Calculated properties

Compound  System  Theory  Remark  Average length of the stretching bonds [angstrom]  Longitudinal interatomic force constant (Cartesian IFC) of the bond [eV/Å²]  Relative contribution of the named vibration to the band [%]
amorphous SiO2 with 4.1 OH per nm²  band of the N-C stretch of CH2 bonded to C and N (mixed with the N-C stretch of CH3 bonded to N; 2 modes per cell) at the reacting site after the step O-H* + O-Hf(NEtMe)3* → (O)2Hf(NEtMe)2* + HNEtMe (earlier: Hf(NEtMe)4 binds at O-H and loses NEtMe as HNEtMe), 1.5 nm² cell  r²SCAN+rVV10  one small patch, and a learned potential made the glass; the product may have lower forms  1.457  18.7  37